Computed values

Ni37B36 in C2, (010) surface, no spin / r2SCAN / surface energy: 1.6 J/m2
Hf₅Mg₂N₈ in C2/m, no. 12 / r2SCAN / density: 9.66 g/cm³ / cohesive energy: 6.55 eV/atom / states at Fermi level: 0.007 per eV per atom